{"compound": "Sc10Ge3Bi3", "space_group": "P-62m", "method": "DFT (r2SCAN)", "PDOS(E_F) of scandium 3d orbitals per eV per atom of Sc": 1.09, "PDOS(E_F) of germanium 4s orbitals per eV per atom of Ge": 0.003, "PDOS(E_F) of germanium 4p orbitals per eV per atom of Ge": 0.066, "PDOS(E_F) of bismuth 6s orbitals per eV per atom of Bi": 0.004, "PDOS(E_F) of bismuth 6p orbitals per eV per atom of Bi": 0.055}
{"compound": "RhV2Ti", "space_group": "#216", "method": "DFT (r2SCAN)", "ε_1 at 633 nm": 8.3, "imaginary permittivity ε″ at 633 nm": 30}
{"compound": "Li4MnFe3B4O12", "space_group": "#1", "method": "r²SCAN+U", "energy above the convex hull [meV atom⁻¹]": 2, "mass density [g/cm3]": 3.43}
{"compound": "Hf4GeSe5", "space_group": "C2/m", "method": "DFT (r2SCAN)", "minimum hafnium–germanium bond distance d_min [Å]": 2.64, "minimum hafnium–selenium bond distance d_min [Å]": 2.64}